## Al4 Co3 Pt1 [P4/mmm, #123], +1.5% uniaxial strain along [110]
WC results
calculated band gap: 0.0 eV